{"compound": "Ir(111) surface with a 1/4 ML (2×2) oxygen overlayer in fcc hollow sites", "system": "surface Ir atom (bonded to 9 Ir, and to N of the adsorbate; 1.2 Å below the adsorbate-free surface's top heavy atom) beside intact adsorbed NH, adsorbed at a surface density of 0.98 × 10¹⁴ per cm²", "method": "RPBE ΔSCF on r²SCAN+rVV10 geometries", "Ir 4f7/2 binding energy (referenced to the Fermi level, calibrated to one measured line) [eV]": 60.50, "Ir 4f7/2 binding energy shift relative to the substrate peak [eV]": -0.31}